First-principles data

We ran HSE12 on Ba2Pd2SeS3 in C2 and found that its calculated VBM–CBM gap is 1.68 eV.
When NbRe in Cmmm is calculated with r²SCAN, the formation energy is -0.21 eV atom⁻¹.
When Hg4ZnSe4Te in Imm2 is calculated with AM05, the calculated VBM–CBM gap is 0.00 eV.
When C8H18N2Te4 in C2/m is calculated with rVV10, the average volume per atom is 14.1 Å3/atom.
When Ta2Nb2GeP7 in P1 is calculated with PET-OMat-S (machine-learned potential) (remark: without LO-TO splitting), the highest phonon wavenumber at q = 0 (without LO–TO splitting) is 377 cm^-1.
We ran r²SCAN+D3(BJ) on WTa2S4Se2 in P-6m2 and found that its formation energy is -1.04 eV atom⁻¹.
When AlGeSb in P-3m1 is calculated with PET-MAD-S 1.6 (machine-learned potential), the elastic stiffness coefficient c44 is 24.12 GPa, the VRH Poisson's ratio is 0.279, the Vickers hardness H_V from an empirical formula is 4.191 GPa, the longitudinal sound velocity v_l (polycrystalline) is 4.543 km/s, the transverse wave speed c_T in a polycrystalline solid is 2.514 km/s and the θ_D from elastic constants is 274.9 K.
When C6H2Cl2N2O in P212121 is calculated with r²SCAN+D3(BJ), the formation energy is 0.04 eV atom⁻¹.
We ran HSE06 on Na2ZnSnCl6 in R3 and found that its calculated VBM–CBM gap is 3.67 eV.
When Hf2ZrSiO8 in P-42m is calculated with r²SCAN, the onset energy of strong light absorption (abs. coeff. 10/μm) is 5.727 eV, the 589 nm reflectivity is 13.18 %, the refractive index at a wavelength of 589 nm is 2.140, the k at 589 nm is 0.000 and the refractive index at a wavelength of 193 nm is 2.642.
When CrPd5Cu2 in I4/mmm (lattice parameters set to CrNi5Cu2 values) is calculated with MACE-MPA-0 (machine-learned potential), the elastic stiffness coefficient c44 is 213.1 GPa, the VRH Poisson's ratio is 0.374, the longitudinal sound velocity v_l (polycrystalline) is 7.226 km/s, the transverse wave speed c_T in a polycrystalline solid is 3.244 km/s and the θ_D from elastic constants is 485.4 K.
We ran r²SCAN on Ga4NAs2P in R3m (under 5 GPa pressure) and found that its volume strain ε_V is -4.985 %.